DFT results

| crystal | symmetry | system | functional | remark | result |
|---|---|---|---|---|---|
| barium strontium magnesium arsenide BaSrMgAs$_2$ | No. 36 | - | DFT-PBEsol | - | transverse speed of sound in a polycrystal 2.365 km/s; elastic Debye temperature 252.4 K |
| cadmium diarsenide (CdAs$_2$) | No. 14 | - | HSEsol | - | computed smallest direct gap 0.569 eV |
| titanium manganese antimonide TiMnSb | No. 62 | (010) slab, 3.8 Å film | DFT-r2SCAN | doubtful | work function 4.13 eV |
| Mg$_2$YPd$_4$Al intermetallic | No. 166 | (11$\bar{2}$0) slab, 9.0 Å film | DFT-r2SCAN | - | density of states within about 0.2 eV of the Fermi level 0.450 states/eV per atom |